Computed values

Crystal, Space group, Case, Functional, "On-site force constant (stiffest axis, with all other atoms held) [eV/Å²]", "On-site force constant (middle axis, with all other atoms held) [eV/Å²]", "On-site force constant (softest axis, with all other atoms held) [eV/Å²]"
low quartz (SiO2), -, "C(O)-S(O) associate, charge +1, C1 symmetry, atom: the defect's C, with 1 S and 2 Si as neighbours", r²SCAN, 35.8, 23.5, 6.95
4H-SiC, No. 186, "Sc(Si)-Si(C) associate, 4H polytype, charge 0, C3v symmetry, atom: the defect's Si, with 3 Si and 1 Sc as neighbours", r²SCAN, 23.7, 23.6, 16.0